Computed values

Al2NaKSb8 [P21/m, No. 11] by hybrid DFT (HSE06) -> theoretical direct gap E_g^dir 0.69 eV
Ge4SiO4Se6 [I-4] by hybrid DFT (HSE06) -> theoretical direct gap E_g^dir 3.33 eV